Q: What does HSE give for Cd_{Ga}-V_{Ga} in wurtzite GaN (M_tot = 0 μ_B at q = 0, M_tot = 1 μ_B at q = -1, metastable state at q = -1) (remark: the same atoms are lower as another defect; such values missed their lab check)?
A: The reorganisation energy λ for q = 0, starting at the q = -1 equilibrium geometry is 1.00 eV, the HR factor, q = 0, starting at the q = -1 geometry is 29, the effective phonon energy at charge 0, 0/-1 configuration coordinate is 31 meV, the reorganisation energy λ for q = -1, starting at the q = 0 equilibrium geometry is 0.98 eV, the HR factor, q = -1, starting at the q = 0 geometry is 31 and the effective phonon energy at charge -1, 0/-1 configuration coordinate is 28 meV.

Task: estimate the HISS result for Al on B's site in h-BN [P63/mmc] (net spin 0 μB at charge 0 and 1 μB at charge -1) (remark: one charge is never the lowest (negative U); from an extrapolated curve; such values missed their lab check).
Answer: reorganisation energy λ for q = -1, starting at the q = 0 equilibrium geometry 1.32 eV

Task: estimate the HISS result for Tc on Zr's site in monoclinic ZrO2 [P21/c] (net spin 0 μB at charge +3 and 1 μB at charge +2) (remark: such values missed their lab check).
Answer: reorganisation energy λ for q = +3, starting at the q = +2 equilibrium geometry 0.95 eV, HR factor, q = +3, starting at the q = +2 geometry 20, effective phonon energy at charge +3, +3/+2 configuration coordinate 39 meV, reorganisation energy λ for q = +2, starting at the q = +3 equilibrium geometry 1.04 eV, HR factor, q = +2, starting at the q = +3 geometry 23 and effective phonon energy at charge +2, +3/+2 configuration coordinate 38 meV

Task: estimate the HSE result for C_{Si}-C_{Si} in diamond cubic Si [Fd-3m] (net magnetization 1 μB (q = -1), 0 μB (q = -2)) (remark: the pair isn't bound at some charges; such values missed their lab check).
Answer: reorganisation energy λ for q = -1, starting at the q = -2 equilibrium geometry 0.12 eV, HR factor, q = -1, starting at the q = -2 geometry 3.4, effective phonon energy at charge -1, -1/-2 configuration coordinate 34 meV, reorganisation energy λ for q = -2, starting at the q = -1 equilibrium geometry 0.13 eV, HR factor, q = -2, starting at the q = -1 geometry 3.5 and effective phonon energy at charge -2, -1/-2 configuration coordinate 36 meV